{"compound": "yavapaiite-type BaGeO8P2", "system": "oxygen self-interstitial (O_i)", "method": "DD-RSH-CAM", "trap level E_t − E_v (+1/0) [eV]": 3.19, "trap depth E_c − E_t (+1/0) [eV]": 5.90, "trap level E_t − E_v (0/-2) [eV]": 5.13, "trap depth E_c − E_t (0/-2) [eV]": 3.96}
{"compound": "Al7N8Sc", "space_group": "Cm", "system": "nitrogen-site vacancy (V_N), site 2a: 0.76 0 0.65", "method": "HSE06", "remark": "further charges may be stable", "trap level E_t − E_v (+3/+2) [eV]": 0.81, "trap depth E_c − E_t (+3/+2) [eV]": 4.57, "trap level E_t − E_v (+2/+1) [eV]": 1.37, "trap depth E_c − E_t (+2/+1) [eV]": 4.01, "trap level E_t − E_v (+1/0) [eV]": 3.62, "trap depth E_c − E_t (+1/0) [eV]": 1.76}
{"compound": "AlGaO3", "space_group": "R32", "system": "gallium-site vacancy (V_Ga)", "method": "r2SCAN with HSE06 band edges", "trap level E_t − E_v (-2/-3) [eV]": 2.81, "trap depth E_c − E_t (-2/-3) [eV]": 3.21}
{"compound": "Bi3GaS6", "space_group": "Cmc21", "system": "gallium-site vacancy (V_Ga)", "method": "HSE06", "remark": "further charges may be stable", "trap level E_t − E_v (+3/+1) [eV]": 1.08, "trap depth E_c − E_t (+3/+1) [eV]": 1.06, "trap level E_t − E_v (+1/-1) [eV]": 1.18, "trap depth E_c − E_t (+1/-1) [eV]": 0.96, "trap level E_t − E_v (-1/-3) [eV]": 1.37, "trap depth E_c − E_t (-1/-3) [eV]": 0.77}
{"compound": "InLa3O6", "space_group": "Cmc21", "system": "oxygen-site vacancy (V_O), 8b (0.16, 0.01, 0.27)", "method": "HSE06", "remark": "further charges may be stable", "trap level E_t − E_v (+2/+1) [eV]": 3.54, "trap depth E_c − E_t (+2/+1) [eV]": 0.74, "trap level E_t − E_v (+1/0) [eV]": 3.63, "trap depth E_c − E_t (+1/0) [eV]": 0.65}
{"compound": "low-BaO5Si2", "system": "chlorine replacing oxygen (Cl_O), 8d: 0.09, 0.04, 0.76", "method": "HSE06", "trap level E_t − E_v (+1/-1) [eV]": 4.88, "trap depth E_c − E_t (+1/-1) [eV]": 1.73}
{"compound": "AsIn4P3", "space_group": "Amm2", "system": "sulfur replacing phosphorus (S_P), crystallographic site 4d, (x, y, z) = (0, 0.25, 0.62)", "method": "HSE06", "trap level E_t − E_v (+1/0) [eV]": 1.10, "trap depth E_c − E_t (+1/0) [eV]": 0.00}
{"compound": "TiO2(B)", "space_group": "C2/m", "system": "Cl on O's site, site 4i at 0.13 0 0.5", "method": "HSE06", "remark": "further charges may be stable", "trap level E_t − E_v (+1/0) [eV]": 3.91, "trap depth E_c − E_t (+1/0) [eV]": 0.47}